First-principles data

## ordered Hf0.5Zr0.5O2 (Pc, No. 7), W–Y defect pair (W_Hf–Y_Zr), polar orthorhombic phase, Hf and Zr in alternate (001) planes, charge -1, spin 1, about C1 symmetry, nucleus: W with 7 O at 1.96 to 2.28 Å, part of the defect and with the most spin
DD-PBE0 on HSE06 geometries results
remark: transition-metal guests' couplings missed their lab check; the orbital term is left out, and may be large; the isotropic part lacks core polarization
dipolar hyperfine constant T(¹⁸³W) (A∥ = A_iso + 2T): 9.68 MHz

## zinc-blende Si0.5Ge0.5 (F-43m, No. 216), W interstitial, an ordered alloy, charge +1, spin 1/2, about C3v symmetry, nucleus: W with 4 Si at 2.44 to 2.52 Å and 6 Ge at 2.79 to 2.87 Å, part of the defect and with the most spin
PBEsol on HSE06 geometries results
remark: transition-metal guests' couplings missed their lab check; sensitive to the k-mesh; rough, as it's sensitive to the k-mesh; the orbital term is left out, and may be large; the isotropic part lacks core polarization
dipolar hyperfine constant T(¹⁸³W) (A∥ = A_iso + 2T): 3.54 MHz